DFT results

With r²SCAN, we obtain for an O atom (bonded to 1 In, 1 Ga and 1 Zn at 1.82 to 2.04 Å) in a-InGaZnO4 obtained at a quenching rate of 270 K ps⁻¹ (quenched structure 3, no defects) (remark: such values missed their lab check; a learned potential made the glass) a NQCC C_Q for ¹⁷O of 5.83 MHz and a quadrupole asymmetry parameter η of 0.49.